First-principles data

Within DFT-PBE, SiGe7 [No. 215] is found to have a volume of 23.5 Å³ per atom. barium strontium titanium oxide (BaSrTi2O6) [No. 160] was studied in DFT-PBE, where its volume equals 12.8 Å³ per atom.